DFT results

the gas-phase dissociative ionization e⁻ + Si(NMe2)(OEt) → Si(NMe2) + OEt⁺ (rearranged) + 2 e⁻ by PBE0-D3(BJ)//ωB97X-D3(BJ) (remark: not checked against measurements) => thermochemical threshold E_th(0 K) 10.71 eV
gas-phase reaction IrCp(CO)(NMe3) → IrCp(NMe3) + CO by ωB97M(2)//PBE0-D3(BJ) (remark: not checked against measurements; a species has a lower, rearranged form) => enthalpy of bond dissociation at 298 K 290.5 kJ mol⁻¹
amorphous InGaZnO4 of low density (4.75 g/cm³), 7 non-hydroxyl O atoms (those within 4 Å of the defect) at interstitial H (charge -1; as a hydroxyl; nearest metals Zn at 2.4 Å, In at 2.7 Å, Ga at 3.0 Å, Zn at 3.4 Å and Zn at 4.0 Å) by r²SCAN (remark: not checked against measurements; a learned potential made the glass; metals trap two of the electrons, and in HSE06 such forms are almost never as stable as charge +1; includes a lasting rearrangement of the glass; without the cell's charged background, about 0.2 eV higher per unit of positive charge) => average O 1s XPS binding-energy shift (initial-state approximation, referenced to the same atoms without the defect) -0.03 eV
H-free amorphous silicon oxycarbide with 9 at.% C (Si42C10O64 model), one H2O molecule, lowest-energy site in one cell, centered 2.67 Å from the nearest atom of the pristine glass, shortest contact H–O 1.94 Å by rev-vdW-DF2 on r²SCAN+rVV10 geometries (remark: not checked against measurements; the glass is a bond-switching model; for the intact gas, which may also react with the glass) => insertion energy (from the gas phase, negative when bound) -0.56 eV
P4mm BaTiO3(001) ferroelectric capacitor with RuO2-terminated SrRuO3(001) top and bottom electrodes in short circuit, 17 cation planes thick, ending in BaO, cubic perovskite SrRuO3 strained to fit the film, abrupt single-domain model, with Pb in place of all the outermost cations at its top interface, polarized toward the top interface, at the interface that the polarization points toward by r²SCAN+rVV10 (remark: not checked against measurements) => areal number density of film Pb to electrode Sr contacts 6.4 per nm², length of the shortest contact between lead in the film and strontium in the electrode 3.89 Å, mean interfacial bond length between film Pb and electrode Sr 3.89 Å
(Gd, F)-codoped TiO2 in the α-PbO2 structure (1 Gd_Ti + 1 F_O in 8 f.u.), stress-free P1 structure, lowest-energy arrangement identified by r²SCAN+rVV10 (remark: not checked against measurements; the α-PbO2-type cell is partly reconstructed; the α-PbO2-type cell's phonons weren't tested) => average bond length at the Ti sites 1.934 Å, ECoN(Ti) 5.3, average bond length at the Gd sites 2.236 Å, ECoN(Gd) 5.9
divanadium nitride (V2N) in P-31m, H_i diffusion, tunnelling ignored, direction of most rapid transport, along the (001) planes, exposed to 1 bar of H2 gas, dilute limit assumed, formation of compounds disregarded by PBEsol + harmonic transition-state theory on rescaled r²SCAN geometries and vibrations (remark: not checked against measurements; reaching this path from the most stable site may cost more) => log10 P (permeability in atoms/m/s, T = 800 °C) 16.4
hafnon (hafnium(IV) silicate), Si-site B (BSi), charge -1, D2d symmetry, local vibrational mode: the 2nd highest of 3, 2-fold degenerate, in a phonon gap by HSE06 at r²SCAN's lattice (remark: its lab check passed, but had no case like this) => vibrational frequency in the harmonic approximation 806 cm-1
a-TiO2 (4.1 OH/nm²), reaction O-H* + Ru(EtCp)2 → O-Ru(EtCp)* + EtCpH (Ru(EtCp)2 = bis(ethylcyclopentadienyl)ruthenium) at a full inhibitor layer of 3-hexyne (bound by hexyne + H* → C6H11*; 2.7 per nm²), less one molecule per cell,, 1.46 nm² supercell by r²SCAN+rVV10 (remark: not checked against measurements; an unconfirmed saddle; one patch of a glass that a learned potential made) => TS energy relative to separated reactants 1.13 eV, activation barrier relative to the adsorbed state 2.21 eV, ΔE_TS = E_TS(with inhibitor) − E_TS(without inhibitor), best site on each surface 0.73 eV
an isolated pair of neutral Mo and Sn atoms, lowest electronic state found, spin-unrestricted by scalar-relativistic r²SCAN => ⟨S²⟩ at 1.4 Å 2.02, ⟨S²⟩ at 1.5 Å 6.07, ⟨S²⟩ at 1.6 Å 6.07, ⟨S²⟩ at 1.8 Å 6.12, ⟨S²⟩ at 2 Å 6.24, ⟨S²⟩ at 2.2 Å 6.51
β-Si3N4(0001) functionalized with NH2 at 6.0/nm² and NH at 6.0/nm², band of the antisymmetric deformation of CH3 bonded to O (mixed with the antisymmetric deformation of CH3 bonded to C; 2 modes per cell) at the reacting site after the step N-H* + Hf(MeCp)2Me(OMe) → N-Hf(MeCp)2(OMe)* + CH4, cell area 1.5 nm² by r²SCAN+rVV10 (remark: not checked against measurements; the product may have lower forms) => infrared intensity I_⊥ (per cell, field perpendicular to the surface plane) 4.3 km/mol
bare TiSi2(001) in the C54 phase, HfCl4 adsorbed on a full inhibitor layer of acetic acid (bound by AcOH → C2H3O2* + H*; 3.2 per nm²), less one molecule per cell,, 1.57 nm² supercell by transition-state theory on optB88-vdW//r²SCAN+rVV10 (remark: not checked against measurements; the slab has a lower form; with estimated vibrations) => Arrhenius activation energy of molecular desorption at 250 °C 2.20 eV, decadic logarithm of the molecular desorption rate constant in s⁻¹ at 150 °C -8.6, decadic logarithm of the molecular desorption rate constant in s⁻¹ at 250 °C -3.6, decadic logarithm of the molecular desorption rate constant in s⁻¹ at 350 °C -0.2